OH-terminated α-cristobalite SiO2(101) with 4.9 OH nm⁻² as single silanols, reaction O-Sn(NMe2)2(OH)* + H2O → O-Sn(NMe2)(OH)2* + HNMe2 (co-reactant's ligand exchange; following O-H* + Sn(NMe2)4 → O-Sn(NMe2)3* + HNMe2 and then O-Sn(NMe2)3* + H2O → O-Sn(NMe2)2(OH)* + HNMe2; the grafted Sn is bonded to one O of the surface), simulation box cross-sectional area: 1.63 nm2 / r2SCAN+rVV10 / length of the new Sn-O bond in the product 1.97 Å / length of the new H-O bond in the product 0.98 Å